First-principles data

According to PW91, cubic hafnium(IV) oxide has an energy relative to the P21/c phase of 86.47 meV per atom.